Computed values

| Crystal | Functional | Remark | Result |
|---|---|---|---|
| Sm contact on BeTe(110) | DFT-r2SCAN | - | interfacial energy σ -1.44 J/m^2 |
| BeCo on 6H-SiC(0001) | r2SCAN with HSE06 band edges | this method failed its lab check | E$_c$ − E$_F$ at the interface 0.83 eV; E$_F$ − E$_v$ at the interface 2.08 eV |